First-principles data

crystal, symmetry, case, method, remark, result
Ir3 O8 W1, Cmmm, "neutral O vacancy (VO) (site 3 of 3), pure-element reservoirs, 24-atom supercell", GGA-PBE, -, E_form 3.87 eV
Mo1 N2 Nb1, P63/mmc, "neutral H interstitial (H_i), pure-element reservoirs, 32-atom supercell", GGA-PBE, -, E_form 1.62 eV
Al2 As3 In1, Imm2, -, PBEsol+D3(BJ), doubtful: it includes the strain energy of another functional's geometry, formation energy -0.26 eV atom⁻¹
Bi2 Ga2 In1 Sb1, P3m1, -, WC, -, density of electronic states g(E) within roughly 0.4 eV on either side of the Fermi level 0.107 states/eV per atom
Br1 F1 Na2, P4/mmm, "(110) slab, 5.6 Å slab", HSE06@PBE, -, calculated E_gap 6.17 eV
Ag2 Cd1 Sc3 Sn3, Amm2, -, SevenNet-0 (machine-learned potential), -, formation energy -0.46 eV atom⁻¹
Hf2 O12 Si3 Zr1, P1, -, GGA-PBEsol, -, formation energy -3.03 eV atom⁻¹
BiPd, P63/mmc, "(11-20) surface, 4.3 Å film", GGA-PBE, -, mean distance to the closest neighbouring atom 2.713 Å; distance between the top and bottom atomic planes of the slab 2.678 Å; minimum interatomic distance 2.713 Å
CdZnSe2, R3m, "(11-20) surface, 8.4 Å film", DFT-LDA, doubtful: it includes the strain energy of another functional's geometry, specific surface energy 0.41 J m⁻²
CaC2-type GdC2, -, "(110) slab, 5.2 Å slab", GGA-PBEsol, not the ground state, net spin moment 2.31 Bohr magnetons per atom
Pt1 Sn2 Zn1, P-3m1, "(11-20) slab, 6.6 Å slab", GGA-PBE, -, specific surface energy 0.74 J m⁻²
Bi1 Sb1 Te3, -, "I substitutional on Te (ITe) (next to 2 Bi and 1 Sb) in a sheet, 1/12 substitution", GGA-PBEsol, doubtful, work function Φ 4.13 eV